DFT results

We ran DFT-PBE on the (100) face of Si2CGe (space group Pmn2_1, orthorhombic) (film 4.9 angstroms in thickness) and found that its density of states N(E) averaged over approximately EF ± 0.2 eV is 0.395 states/eV per atom.

When the (010) face of MnP-type nickel monogermanide (film 3.5 angstroms in thickness) is calculated with vdW-DF-cx, the density of states N(E) averaged over approximately EF ± 0.2 eV is 0.648 states/eV per atom.

When a (100) film of In (about 8 Å thick, with Ag for the outermost In) is calculated with DFT-PBEsol (remark: doubtful), the density of states N(E) averaged over approximately EF ± 0.2 eV is 0.500 states/eV per atom.

We ran DFT-PBE on the (110) face of CsCl-type rhodium aluminide (film 6.4 angstroms in thickness) and found that its density of states N(E) averaged over approximately EF ± 0.2 eV is 0.503 states/eV per atom.

When 1T-titanium(IV) selenide (space group P-3m1, trigonal) is calculated with PBE+D3(BJ), the density of states N(E) averaged over approximately EF ± 0.2 eV is 0.311 states/eV per atom and the average vF is 4.183 10⁵ m/s.

We ran MS2 on the (10-11) surface of LaCu2 (space group P6/mmm) (13.2 Å film) and found that its density of states N(E) averaged over approximately EF ± 0.2 eV is 0.740 states/eV per atom.

When the (100) surface of LuRu2Si2 (space group I4/mmm) (6.2 Å film) is calculated with DFT-r2SCAN, the density of states N(E) averaged over approximately EF ± 0.2 eV is 0.622 states/eV per atom.

We ran DFT-PBEsol on the (110) surface of rock-salt LaSe (space group Fm-3m) (10.6 Å film) and found that its density of states N(E) averaged over approximately EF ± 0.2 eV is 0.732 states/eV per atom.

When the (100) face of Sc3CoC4 (space group Immm, orthorhombic) (film 6.8 angstroms in thickness) is calculated with DFT-r2SCAN, the density of states N(E) averaged over approximately EF ± 0.2 eV is 0.695 states/eV per atom.

When the (100) face of B27 titanium monosilicide (film 16.1 angstroms in thickness) is calculated with rVV10, the density of states N(E) averaged over approximately EF ± 0.2 eV is 0.519 states/eV per atom.

When the (010) face of RhIrO4 (space group Cmmm, orthorhombic) (film 9.7 angstroms in thickness) is calculated with DFT-PBE, the density of states N(E) averaged over approximately EF ± 0.2 eV is 0.724 states/eV per atom.

When the (10-10) surface of TaMoN2 (space group P-3m1) (7.4 Å film) is calculated with DFT-PBEsol, the density of states N(E) averaged over approximately EF ± 0.2 eV is 0.431 states/eV per atom.

When the (110) surface of In2TeSe (space group P4/mmm) (12.2 Å film) is calculated with DFT-PBE, the density of states N(E) averaged over approximately EF ± 0.2 eV is 0.419 states/eV per atom.

We ran DFT-r2SCAN on the (11-20) face of VNbC2 (space group P-6m2, hexagonal) (film 9.1 angstroms in thickness) and found that its density of states N(E) averaged over approximately EF ± 0.2 eV is 0.591 states/eV per atom.

When the (010) face of Fe3CoPdNi (space group Amm2, orthorhombic) (film 7.3 angstroms in thickness) is calculated with DFT (LDA), the density of states N(E) averaged over approximately EF ± 0.2 eV is 1.065 states/eV per atom, the DOS spin polarization near EF is -70.84 % and the largest on-site spin moment is 2.959 μB.

We ran DFT-PBE on WMo3 (space group Cmme, orthorhombic) and found that its density of states N(E) averaged over approximately EF ± 0.2 eV is 0.614 states/eV per atom.

We ran DFT-PBE on the (10-11) face of PtCu (space group R-3m, rhombohedral) (film 9.2 angstroms in thickness) and found that its density of states N(E) averaged over approximately EF ± 0.2 eV is 0.718 states/eV per atom.

When the (100) face of marcasite-type nickel diarsenide (film 11.8 angstroms in thickness) is calculated with DFT-PBEsol, the density of states N(E) averaged over approximately EF ± 0.2 eV is 0.334 states/eV per atom.

We ran DFT-PBE on a (111) film of Ag3Au (about 9 Å thick, with Sb for the outermost Au) (remark: doubtful) and found that its density of states N(E) averaged over approximately EF ± 0.2 eV is 0.498 states/eV per atom.

When the (001) face of BaNi2As2 (space group C2/m, monoclinic) (film 11.7 angstroms in thickness) is calculated with DFT-PBE, the density of states N(E) averaged over approximately EF ± 0.2 eV is 0.720 states/eV per atom.

We ran DFT-PBE on the (111) surface of vacancy-ordered double perovskite Rb2WCl6 (space group Fm-3m) (22.7 Å film) and found that its density of states N(E) averaged over approximately EF ± 0.2 eV is 1.203 states/eV per atom.

When the (110) face of B2 ScRu (film 9.1 angstroms in thickness) is calculated with DFT-PBEsol, the density of states N(E) averaged over approximately EF ± 0.2 eV is 0.989 states/eV per atom.

We ran WC on the (100) face of Zr2Au (space group I4/mmm, tetragonal) (film 6.6 angstroms in thickness) and found that its density of states N(E) averaged over approximately EF ± 0.2 eV is 1.183 states/eV per atom.

We ran DFT-PBE on TiNbCN (space group R3m) and found that its density of states N(E) averaged over approximately EF ± 0.2 eV is 0.337 states/eV per atom and its average vF is 6.475 10⁵ m/s.